Compound; Symmetry; System; Functional; Remark; Result
reaction H2O2* → 2 OH* on Rh(111) precovered with 2.5 Me-amd per nm²; -; 1.57 nm² cell, Me-amd: N,N'-dimethylacetamidinate; harmonic transition-state theory on rev-vdW-DF2; this method missed its lab check on clean surfaces' barriers; "log10(k_1/s⁻¹), forward step, T = 200 °C 11.9; log10(k_1/s⁻¹), forward step, T = 300 °C 12.0; log10(k_1/s⁻¹), forward step, T = 400 °C 12.0; log10(k_rev/s⁻¹) at 300 °C, per site at unit coverages -10.5"
amorphous InGaZnO4 surface at a coverage of 6.9 OH per nm²; -; "C atom (in C8H18N2W; bonded to 3 H and C; one of 6 alike) of the adsorbed product of the step O-H* + O-W(NtBu)2(NMe2)* → (O)2W(NtBu)2* + HNMe2 (earlier: W(NtBu)2(NMe2)2 binds at O-H and loses NMe2 as HNMe2), at a coverage of 0.86/nm²"; PBEsol ΔSCF on r2SCAN+rVV10 geometries; "not checked against measurements; one small patch, and a learned potential made the glass; the surface is metastable, as it has a lower form; the product may have lower forms"; core-level C 1s binding-energy shift (relative to C bonded to 3 H and C in gaseous W(NtBu)2(NMe2)2) -0.28 eV
a bilayer of GaSe-type Ga2SSe (S-Ga-Ga-Se from the bottom) on ZrS2 in AbC AccA stacking; -; sites lettered from the bottom, anions in capitals, strained to a common lattice; optB86b-vdW; "not checked against measurements; sensitive to the choice of valence shells"; vertical distance between the nearest atomic planes of adjacent layers 3.021 Å
gaseous Ni(OH)(dmamp); -; name: (1-dimethylamino-2-methyl-2-propoxo)(hydroxo)nickel; PBE0-D3(BJ)//ωB97X-D3(BJ); the singlet is spin-contaminated, so the true gap is probably about twice this; ΔE_elec(singlet − triplet) 0.49 eV
a parallel bilayer of MgCl2 on HfS2 sliding from AbC AbC to AbC BcA stacking; -; sites lettered from the bottom, anions in capitals, strained to a common lattice; r2SCAN+rVV10; not checked against measurements; "lattice constant a 3.622 Å; in-plane biaxial strain of the HfS2 layer -0.14 %; in-plane biaxial strain of the MgCl2 layer 0.26 %; change in the electrostatic potential step (top vacuum minus bottom vacuum) -32.6 mV; 2D ferroelectric polarization (half the magnitude of the out-of-plane dipole change per area on switching) 0.145 pC/m; interlayer binding energy in AbC AbC stacking 13.35 meV/Å^2"
C; Fd-3m; Be on C's site next to O on C's site, net spin 1 μB at charge +1 and 0 μB at charge 0; HSE06 + one-dimensional multiphonon theory; "from an extrapolated curve; such values missed their lab check badly, and real capture can be far faster"; "direct multiphonon hole capture cross-section at room temperature, charge state 0 2.7e-14 cm²; direct multiphonon hole capture cross-section at 150 K, charge state 0 3.8e-14 cm²; direct multiphonon hole capture cross-section at 450 K, charge state 0 2.2e-14 cm²; hole trapping coefficient at room temperature via direct multiphonon emission, trap charge state 0 prior to capture 4e-07 cm³/s; E_a of the hole-capture cross-section σ_p(T) around 300 K (initial charge state q = 0) -0.01 eV"
vacuum-separated Hf0.5Zr0.5O2 (101) slab containing 6 cation planes and constructed from the tetragonal structure (space group P42/nmc); -; indexed on a 3.6 × 3.6 × 5.2 Å cell, Hf and Zr in alternate planes, 1×2 cell, bare, doped with 1 Si for Hf per 90 Å² cell, dopants in the middle layers; PBEsol on r2SCAN+rVV10 geometries; not checked against measurements; solution energy with α-cristobalite consumed and monoclinic HfO2 released 0.655 eV per Si
indium phosphide; F-43m; ordered alloy with Sb substituting for 1 of 8 P atoms, F-43m In8P7Sb simulation cell, zero net charge; RPBE; -; average lattice constant a (per host unit cell) 6.106 Å
baddeleyite-type hafnium oxide; -; Hf-site Ta paired with N in an interstitial position, defect charge -3, electron spin 1/2, point symmetry ~C1; PBEsol on HSE06 geometries; -; "spin population summed over all Hf atoms 0.17 electrons; spin population summed over all N atoms 0.04 electrons; spin population summed over all O atoms 0.25 electrons; spin population summed over all Ta atoms 0.54 electrons"
a-In2O3; -; "In atom (bonded to 6 O; 3.68 Å from the defect) at an O vacancy (charge +2; the missing O was bonded to 3 In; nearest metals In at 2.2 Å, In at 2.4 Å, In at 2.6 Å, In at 3.0 Å and In at 3.4 Å)"; HSE06 on r2SCAN geometries; "such values missed their lab check, which had only other elements; a learned potential made the glass"; nuclear quadrupole interaction constant C_Q(¹¹⁵In) -398 MHz
sinoite (disilicon dinitride oxide); -; Si-site B paired with Si-site B, charge -1, spin 1/2, about C1 symmetry, nucleus: B with 1 O at 1.47 Å and 3 N at 1.55 to 1.69 Å, part of the defect, 1.69 Å from the atom with the most spin; r2SCAN on HSE06 geometries; -; "boron-11 quadrupole coupling constant (QCC) 0.80 MHz; ∫(ρ↑ − ρ↓) dV over the atom's Voronoi cell -0.014 electrons"
Si2H6 adsorbed on the Cl-precovered (8.5 nm⁻²), Co/Si-terminated CoSi(100) surface; -; in-plane cell area 1.17 nm²; RPBE//rev-vdW-DF2; "the same calculation in rev-vdW-DF2 missed its lab check on clean surfaces; the surface itself rearranges; it may split as it lands"; adsorption energy E_ads (negative = bound) 0.18 eV
a free-standing (101) film of 8 cation layers cut from polar orthorhombic (Pca21) ZrO2; -; polar axis c, with 1 × (O added as a peroxide) on each face per 37 Å² cell; r2SCAN+rVV10; "not checked against measurements; it may have no barrier to the lower form; only metastable"; "mean bond distance from O to its 2 nearest-neighbor cations at the surface the polarization points toward 2.01 Å; avg. Bader charge of O (CN = 2, +P surface) -1.26 e; mean bond distance from O to its 3 nearest-neighbor cations at the surface the polarization points toward 2.13 Å; avg. Bader charge of O (CN = 3, +P surface) -1.33 e; mean bond length of peroxide O bound to 2 cations (at the polarization's positive face) 2.26 Å; mean Bader charge of peroxide O bound to 2 cations (at the polarization's positive face) -0.70 e"
indium gallium oxide (amorphous, 2 In per 1 Ga); -; "Ga atom (neighbours O at 1.87, 1.89, 1.90 and 1.93 Å; H at 1.86 Å; nearest metal In at 3.12 Å; 1.86 Å from the defect) at an O vacancy holding one H (charge -1; as H on metal; the missing O was bonded to 2 In and 1 Ga; nearest metals Ga at 1.9 Å, In at 2.1 Å, In at 2.3 Å, In at 3.2 Å and Ga at 3.3 Å)"; HSE06 on r2SCAN geometries; "such values missed their lab check; a learned potential made the glass; metals trap two of the electrons, and in HSE06 such forms are almost never as stable as charge +1; the sign means little, as η is near 1"; "⁷¹Ga C_Q 10.2 MHz; quadrupolar asymmetry 0.98"
ZnO (P63mc) with Bi on 1.39% of the Zn sites (5.9×10²⁰ cm⁻³); -; periodic array of neutral dopants, at the undoped r2SCAN lattice, no spin-orbit coupling; TASK on r2SCAN geometries; not checked against measurements; "rigid-band E_F − E_CBM of the pure host at equal electron concentration 0.789 eV; D(E_F) for rigid bands of the pure host at matched electron density 1.4e+21 per eV per cm³"
antipolar o-ZrO2 (Pbca) containing 3.12% Y and 3.12% Gd on a cation basis plus compensating V_O on 1.56% of the O sublattice; -; no applied stress, one SQS realization with cell contents Zr30YGdO63; r2SCAN+rVV10; -; average volume per cation 34.04 Å3
the reaction cyclo[C(CH2CH3)(SiH2)CHCHCHCH]* → cyclo[C(CH2CH3)(SiH)CHCHCHCH]* + H* on Co/Si-terminated CoSi2(110); -; -; optB88-vdW//rev-vdW-DF2; "the same calculation in rev-vdW-DF2 missed its lab check; no saddle was found on the path"; E_a along the proposed path (from the adsorbed reactant) 0.16 eV
AlCl3 adsorbed on Al/Ir-terminated IrAl(110) precovered with 2.9 CH2CHCH2 per nm²; -; 1.02 nm² cell; rev-vdW-DF2; -; "minimum bond length from adsorbed-species aluminum to surface iridium 2.45 Å; minimum bond length from adsorbed-species chlorine to surface iridium 2.54 Å; longest Al–Cl bond in the adsorbed species 2.32 Å"
reaction AlH2(acac)* → AlH(acac)* + H* on Al/Cu-terminated η2-CuAl(001) (axes b < c < a); -; acac: acetylacetonate; rev-vdW-DF2; -; "length of the breaking Al-H bond in the transition state 3.55 Å; magnitude of the TS imaginary frequency with the slab atoms held fixed 502 cm-1; transition-state net Bader charge of the adsorbate -1.82 e; ZPE correction to E_a,fwd -0.06 eV"
α-quartz silica; -; Si-site Ge paired with Si-site Sn, charge -1, spin 1/2, about C1 symmetry, nucleus: O with 1 Ge at 1.71 Å and 1 Sn at 2.08 Å, 2.08 Å from the atom with the most spin; DD-PBE0 on HSE06 geometries; a lower, rearranged state exists; "¹⁷O A_iso -125 MHz; anisotropic part b of the ¹⁷O hyperfine interaction (A∥ = a_iso + 2b) -40.3 MHz; ∫(ρ↑ − ρ↓) dV over the atom's Voronoi cell 0.234 electrons"
La replacing Hf in the TiN(001) / a-HfO2 / TiN(001) stack; -; in a-HfO2, 5.4 Å from the outermost atomic plane of the electrode at interface 1, coordinated by 6 O, 8.6×10¹³ cm⁻²; hybrid DFT (HSE06); "one site in one model; a hybrid's energy for a metal is a doubtful reference; not checked against measurements"; defect formation energy at the Fermi energy of the electrode relative to double-hcp lanthanum and hcp hafnium 0.63 eV
pristine titanium (0001) substrate; -; "surface Ti atom (bonded to H and 9 Ti; 0.1 Å below the adsorbate-free surface's top heavy atom; one of 3 alike) beside reacted SiMe2(NMe2)2 (split into C4H10NSi (on Ti), 2 × H (on Ti) and C2H6N (on Ti)), at a coverage of 0.84/nm²"; PBEsol ΔSCF on r2SCAN+rVV10 geometries; "its lab check passed, but had no case like this; other products may be lower"; "E_B(Ti 2p3/2) (E_F = 0, calibrated to one experimental line) 453.66 eV; Ti 2p3/2 chemical shift referenced to the substrate's own Ti 2p3/2 line -0.07 eV"
amorphous Si3N4 with NH2 and NH surface densities of 4.3 and 4.3 nm⁻²; -; etch step (*N)2(*NH)SiF + HF(g) + NH3(g) → (*N)(*NH)SiF2 + *NH + NH3(g) (HF breaking the Si-N back bond (to *N), with NH3 as the proton's relay), cleavage of the 1.78 Å bond of the Si initially coordinated by F at 1.61 Å and N at 1.70, 1.78 and 1.82 Å, cell area 1.16 nm²; r2SCAN+rVV10; "one patch of a glass that a learned potential made; one site of one small amorphous model; the surface is metastable, as it has a lower form"; zero-point energy correction to the co-adsorption energy of the two reactant molecules 0.15 eV
TiN(111), with a full layer of NH in the places of the next N; -; "O atom (in CO2; bonded to C, and to 3 Ti of the surface) of reacted CO2 (turned into CHNO2 (with NH from the slab, on Ti)), coverage 1.08 per nm²"; r2SCAN ΔSCF on r2SCAN+rVV10 geometries; "its lab check passed, but had no case like this; an idealized termination; other products may be lower"; E_B(O 1s) (E_F = 0, calibrated to one experimental line) 531.64 eV